crystal  space group  case  functional  remark  result
ScRh3Ga2 (010)  Cmmm  -  RPBE  on (010), next to Ga and Rh  RPBE energy barrier for O2 dissociation from the molecularly adsorbed state 0.16 eV; RPBE transition-state energy for O2 dissociation -0.65 eV; DFT-RPBE energy of side-by-side O2 dissociation products -2.50 eV
Ca3Pd4As4 (121)  Immm  -  RPBE  on (121), next to As and Ca  RPBE energy barrier for O2 dissociation from the molecularly adsorbed state 0.104 eV; DFT-RPBE energy of side-by-side O2 dissociation products -4.09 eV
Cu7Ge (111)  Fm-3m  -  RPBE  on the Cu side of (111), next to Cu  RPBE energy barrier for O2 dissociation from the molecularly adsorbed state 0.15 eV; DFT-RPBE energy of side-by-side O2 dissociation products -1.76 eV; RPBE transition-state energy for O2 dissociation -0.287 eV
Pd4B (001)  C2/c  -  RPBE  on (001), next to B and Pd  RPBE energy barrier for O2 dissociation from the molecularly adsorbed state 0.05 eV; DFT-RPBE energy of side-by-side O2 dissociation products -2.21 eV
Pd3Ag5 (221)  Cmmm  -  RPBE  on (221), next to Ag and Pd  RPBE energy barrier for O2 dissociation from the molecularly adsorbed state 1.05 eV; Ea(O2(g) dissociative adsorption, RPBE) 0.74 eV; DFT-RPBE energy of side-by-side O2 dissociation products -0.20 eV; RPBE transition-state energy for O2 dissociation 0.742 eV
LiPdPt6  Fm-3m  (111) surface  RPBE  on the LiPt3 side of (111), next to Li and Pt  RPBE energy barrier for O2 dissociation from the molecularly adsorbed state 0.27 eV; RPBE transition-state energy for O2 dissociation -0.60 eV; DFT-RPBE energy of side-by-side O2 dissociation products -1.94 eV
YPdGe  Imm2  (031) surface  RPBE  on the Y3PdGe2 side of (031), next to Y  RPBE energy barrier for O2 dissociation from the molecularly adsorbed state 0.092 eV
Pd5Ga3 (201)  Pbam  -  RPBE  on (201), next to Ga and Pd  RPBE energy barrier for O2 dissociation from the molecularly adsorbed state 0.119 eV; DFT-RPBE energy of side-by-side O2 dissociation products -2.32 eV; RPBE transition-state energy for O2 dissociation -0.54 eV
Pd4Au3Al  C2/m  (112) surface  RPBE  on (112), next to Al and Pd  RPBE energy barrier for O2 dissociation from the molecularly adsorbed state 0.063 eV; DFT-RPBE energy of side-by-side O2 dissociation products -2.68 eV